Mo3NiB3 in Cmcm
functional: DFT-r2SCAN
formation energy from the elements: -0.51 eV per atom

Rb2PaNpO6 in P4/mmm
functional: DFT-r2SCAN
formation energy from the elements: -3.14 eV per atom

La5MgTe8 in I-4
functional: r2SCAN+rVV10
formation energy from the elements: -1.71 eV per atom

Sr2PaCl8 in C2/m
functional: r2SCAN+rVV10
formation energy from the elements: -2.59 eV per atom

Sc13Hf3 in Amm2
functional: DFT-r2SCAN
formation energy from the elements: 0.01 eV per atom

IrPd2Ga2 in Cmmm
functional: DFT-r2SCAN
formation energy from the elements: -0.48 eV per atom

C6H4F3N in P212121
functional: r2SCAN+rVV10
formation energy from the elements: -0.49 eV per atom

Y2CSe in R3m
functional: DFT-r2SCAN
formation energy from the elements: -1.34 eV per atom